HfTi2N3 in C2/m, +1% biaxial strain in the (010) plane by DFT-r2SCAN → computed energy gap 0.00 eV
strontium nickel oxide Sr₃NiO₄ in Pm-3m, lattice parameters set to Sr₃PbO₄ values by r²SCAN+rVV10 → computed energy gap 0.59 eV
W₂MoCo₃ intermetallic in Pmm2, -2.4% (010) biaxial strain by HISS → computed energy gap 0.00 eV
ordered Mg₀.₂₅Hg₀.₇₅Te in P-43m by DFT-HSE06 → computed energy gap 0.71 eV